- ordered HgS0.75Te0.25 (space group #31): Stillinger-Weber (force field) Debye temperature from elastic constants 182.2 K